Computed values

| Formula | Symmetry | System | Functional | Remark | Result |
|---|---|---|---|---|---|
| EuPo | #225 | - | PBEsol+U | - | magnetic moment per atom 3.50 μ_B/atom |
| LiGaSe2 | #156 | - | rev-vdW-DF2 | - | E_form -0.80 eV/atom |
| TiNi2Si2 | #139 | - | MACE-MPA-0 (machine-learned potential) | - | isotropic shear modulus μ (Hill approximation) 80.40 GPa; modulus of elasticity (Hill average) 207.7 GPa; elastic tensor component C11 230.8 GPa; elastic tensor component C12 122.7 GPa; elastic tensor component C13 126.4 GPa; elastic tensor component C33 293.1 GPa |
| CoNi2 | #139 | - | PBEsol | - | DOS near EF (about ±0.2 eV) 0.991 states/eV per atom; avg. Fermi velocity vF 3.401 10⁵ m/s; spin polarisation near the Fermi level -68.70 %; isotropic shear modulus μ (Hill approximation) 121.3 GPa; modulus of elasticity (Hill average) 310.7 GPa; elastic tensor component C11 442.8 GPa |
| Li2RbPSe4 | #121 | - | r2SCAN+D4 | - | hole conductivity effective mass (directional harmonic mean) 3.626 m_e; maximum zone-centre vibrational frequency of the computational cell 426.5 cm⁻¹ |
| ScHfIr2 | #225 | - | rev-vdW-DF2 | - | V/N 17.0 A^3/atom |
| Ta5Ag | P2/m | - | PBEsol | - | V/N 17.5 A^3/atom |
| AlGaNP | P1 | +2.25% uniaxial strain along [100], other dimensions held | r2SCAN | without LO-TO splitting | highest phonon wavenumber at q = 0 (without LO–TO splitting) 665 cm⁻¹ |